adsorbate-free Ru(0001), intact adsorbed butanal, coverage 0.99 × 10¹⁴ cm⁻² / r²SCAN on r²SCAN+rVV10 geometries / work function with the adsorbate 4.31 eV
0.5 ML O(3-fold hollow)/Mo(110)-(2×1), intact adsorbed N2H4, coverage 0.89 × 10¹⁴ cm⁻² / r²SCAN on r²SCAN+rVV10 geometries / work function with the adsorbate 3.80 eV